With LDA, we obtain for a 2D form of CdFeBr<sub>4</sub> (space group C2/m, No. 12) (layer count 2) a D(E) averaged from about 0.2 eV below to about 0.2 eV above E<sub>F</sub> of 1.086 states/eV per atom, a spin polarisation in the vicinity of the Fermi level of -100 % and a largest local spin magnetic moment μ<sub>spin</sub> of 3.357 μB.
Calculations on TaWCN (space group Cm, No. 8) with rSCAN (remark: doubtful: it includes the strain energy of another functional's geometry) yield a ΔH<sub>f</sub> of -0.71 eV/atom.
Calculations on a 2D form of GeSb<sub>2</sub>Se<sub>4</sub> (space group R3m, No. 160) (layer count 2) with LDA yield a cleavage energy of 0.38 J m-2.
With HSE06, we obtain for a sheet of Si3H a calculated energy band gap of 1.79 eV.
With PBE, we obtain for Bi<sub>2</sub>O<sub>2</sub>S (space group I4/mmm, No. 139) a cell length a of 3.871 angstrom, a c of 12.14 angstrom, a theoretical density of 8.799 g/cc, an average nearest-neighbor distance ⟨d<sub>NN</sub>⟩ of 2.511 angstrom and a smallest interatomic separation of 2.328 angstrom.
Calculations on ordered YTa<sub>0.5</sub>Nb<sub>0.5</sub>O<sub>4</sub> (space group P2, No. 3) with PBEsol yield a G<sub>VRH</sub> of 72.54 GPa, a VRH-averaged elastic modulus E of 189.0 GPa and a Hill-averaged Poisson ratio of 0.303.
Calculations on a (11-20) film of TaN (about 10 Å thick) with r2SCAN yield a D(E) averaged from about 0.2 eV below to about 0.2 eV above E<sub>F</sub> of 0.416 states/eV per atom.
With PBE+D3(BJ), we obtain for ordered BiSbSe<sub>0.25</sub>S<sub>1.25</sub>Te<sub>1.5</sub> (space group Pm, No. 6) an electron effective mass m* of 0.23 mₑ.
With PET-OMAD-S (machine-learned potential), we obtain for the (100) surface of CaN2 (space group I4/mmm) (9.0 Å film) a surface energy of 0.63 J m-2.
With PBE+D3(BJ), we obtain for CuS2 (space group Pa-3) a D(E) averaged from about 0.4 eV below to about 0.4 eV above E<sub>F</sub> of 0.486 states/eV per atom.
Calculations on a (010) slab of BaSnS<sub>2</sub> (space group P2<sub>1</sub>/c, No. 14) (17.8-Å-thick slab) with LDA yield a calculated minimum direct band gap of 1.725 eV. When bulk BaSnS2 (monoclinic, P21/c) is measured, the band gap is 2.4 eV.
With PBE, we obtain for a (11-20) slab of LiNiOS (space group P3m1, No. 156) (4.5-Å-thick slab) a D(E) averaged from about 0.2 eV below to about 0.2 eV above E<sub>F</sub> of 0.661 states/eV per atom.
Calculations on Si with WC yield a calculated energy band gap of 0.49 eV. Experimentally, it has a band gap of 1.12 eV (adamantine, 300 K).
Calculations on a neutral native niobium interstitial in PdTaNbS<sub>6</sub> (space group Cm, No. 8) (simulation box of 27 atoms) with PBE+D3(BJ) yield a maximum host-atom displacement of 0.126 angstrom.
With HSE06, we obtain for a (110) slab of rock-salt BaTe (12.5-Å-thick slab) a calculated energy band gap of 1.95 eV.
With HSE06@PBE, we obtain for a neutral native zirconium interstitial in ordered Hf<sub>0.25</sub>Zr<sub>0.75</sub>O<sub>2</sub> (space group P-42m, No. 111) (simulation box of 24 atoms) a calculated widest gap in the density of states around E<sub>F</sub> of 3.093 eV and a calculated occupied-unoccupied gap of 1.745 eV.